Computed values

Q: What does HSE06 on r²SCAN geometries give for an O atom (bonded to 2 In, 1 Ga and 1 Zn; 3.92 Å from the defect) at interstitial H (charge +1; as a hydroxyl; nearest metals Ga at 2.3 Å, Zn at 2.4 Å, Zn at 2.5 Å, Ga at 2.6 Å and Zn at 3.2 Å) in amorphous InGaZnO4 (cooled at 3 K/ps) (remark: such values missed their lab check; a learned potential made the glass; the sign means little, as η is near 1)?
A: The oxygen-17 quadrupolar coupling C_Q is 2.55 MHz.